Calculated properties

[r2SCAN with HSE06 band edges] barium tetragermanate-type BaSi4O9 (space group P321), La at the Ba position, growth conditions giving the lowest defect formation energy (remark: further charges may be stable): formation energy with Fermi level in mid gap = 0.52 eV
[r2SCAN + spin-orbit coupling] Ni5Pt (space group Cmmm): magnetic anisotropy constant = 2.37 MJ/m³, magnetic anisotropy energy = 0.20 meV per magnetic atom, magnetic anisotropy field = 7.9 T, magnetic hardness parameter = 2.30, bound on the energy product = 112 kJ/m³
[r2SCAN meta-GGA] Y2Pt3AuGe4 (space group P-4m2), 197Au Mössbauer spectrum: quadrupole splitting (Au) = -0.58 mm/s, field gradient Vzz (Au) = -5.43 ×10²¹ V/m², field gradient's asymmetry (Au) = 0.00
[r2SCAN meta-GGA] KNa(O2)2 (space group P2/c): hole mass (along b) = 17 m_e, hole mass (at 8° from c) = 33 m_e, hole mass (at 8° from the normal to the bc plane) = 44 m_e
[r2SCAN meta-GGA] olivine-type LiScSiO4: electron polaron binding = 486 meV
[r2SCAN + spin-orbit coupling] CdIn4As4S (space group R3m), holes (remark: The undoped crystal's own electrons and holes change the coefficient by 10 μV/K or more up to 10¹⁸ per cm³ at 300 K, up to 10¹⁹ at 600 K and up to 10²⁰ at 900 K, and the second set's often at heavier doping and lower temperature too. Those values, of which some even have their sign reversed, hang on the gap, and on giving electrons and holes the same relaxation time. r2SCAN usually makes a gap too narrow. HSE06 gives these bands a gap of 0.39 eV): highest power factor over relaxation time (900 K) = 21 ×10¹⁰ W/(m K² s)
[r2SCAN meta-GGA] Fe4AuAl5 (space group P4/mmm): field gradient Vzz (Au) = -8.80 ×10²¹ V/m², field gradient's asymmetry (Au) = 0.00, quadrupole coupling size (Au) = 116 MHz, highest NQR line (Au) = 58.2 MHz
[HSE06 + spin-orbit coupling] Sr5Nb4O15 (space group P-3c1), holes (remark: The holes are so heavy that they may hop rather than move in bands, which the calculation assumes): Seebeck coefficient at 600 K (doping 1e+18 per cm³) = 821 μV/K, Seebeck coefficient at 600 K (doping 1e+19 per cm³) = 623 μV/K, Seebeck coefficient at 600 K (doping 1e+20 per cm³) = 424 μV/K, Seebeck coefficient at 600 K (doping 1e+21 per cm³) = 224 μV/K
[r2SCAN+U shifted to the HSE06 gap] Ag2Ni(BO3)2 (space group C2/m): direct absorption at 589 nm = 57 per μm
[r2SCAN + spin-orbit coupling] Ba2GeO4 (barium orthogermanate) (space group P21/c), holes: highest power factor over relaxation time (600 K) = 8.8 ×10¹⁰ W/(m K² s), highest power factor over relaxation time (900 K) = 11 ×10¹⁰ W/(m K² s)
[r2SCAN + spin-orbit coupling] BeP2 (beryllium diphosphide) (space group P41212): undoped Seebeck coefficient (900 K) = -19 μV/K
[HSE06 + spin-orbit coupling] Cd5TeS4 (space group I-4m2): undoped conductivity over relaxation time (600 K) = 3.3e-05 ×10¹⁸ per Ω m s
[r2SCAN+rVV10 shifted to the HSE06 gap] RbAgI4 (space group C2/m): refractive index at 589 nm = 3.22
[r2SCAN + spin-orbit coupling] RbMnBr3 (rubidium manganese bromide) (space group P63/mmc): orbital moments (spins along c, Mn) = 0.014 μB, orbital moments (spins along b, Mn) = 0.013 μB
[r2SCAN+rVV10] Rb2Pd2Hg (space group R-3m): quadrupole coupling size (Pd) = 108 MHz, highest NQR line (Pd) = 32.5 MHz, field gradient Vzz (Hg) = 44.9 ×10²¹ V/m², field gradient's asymmetry (Hg) = 0.00, quadrupole coupling size (Hg) = 421 MHz, highest NQR line (Hg) = 210 MHz
[r2SCAN with HSE06 band edges] zircon-type scandium phosphate, S at the O position, growth conditions giving the lowest defect formation energy: formation energy with Fermi level at valence band top (charge +3) = -1.31 eV
[r2SCAN with HSE06 band edges] Ba3SiO5 (tribarium silicate) (space group I4/mcm), C at the O position, Wyckoff position 16l (0.13, 0.63, 0.34), growth limit with the lowest defect formation energy: formation energy with Fermi level at valence band top (charge +1) = 1.82 eV
[r2SCAN with HSE06 band edges] beta-Ga2O3 (space group C2/m), interstitial O, in the growth that favours it most: formation energy with Fermi level at valence band top (charge +3) = 1.36 eV
[r2SCAN+rVV10 shifted to the HSE06 gap] C14H12B2O4 (space group P21/c): Abbe number = 8.6
[HSE06 hybrid DFT] diamond-cubic germanium (space group Fd-3m), Al-Al pair (Al_Ge–Al_Ge): binding energy (positive if they attract) (Al_Ge(-1) + Al_Ge(-1) + 2 h⁺ → Al_Ge–Al_Ge(0)) = -0.49 eV
[r2SCAN shifted to the HSE06 gap] Rb3KCu2F9 (space group P-3m1): refractive index at 589 nm = 1.22
[r2SCAN meta-GGA] Pd4AuSb (space group C2/m), Mössbauer signal from 197Au nuclei: quadrupole splitting (Au) = 1.45 mm/s, field gradient Vzz (Au) = 13.7 ×10²¹ V/m², field gradient's asymmetry (Au) = 0.02
[HSE06 + spin-orbit coupling] Zn5SeS4 (space group P3m1), electron carriers: highest power factor over relaxation time (300 K) = 1.7 ×10¹⁰ W/(m K² s), highest power factor over relaxation time (600 K) = 4.2 ×10¹⁰ W/(m K² s), highest power factor over relaxation time (900 K) = 7.8 ×10¹⁰ W/(m K² s)
[r2SCAN + spin-orbit coupling] LiFeI4 (space group P-42c): orbital moments (spins along c, I) = 0.033 μB, orbital moments (spins along a, I) = 0.032 μB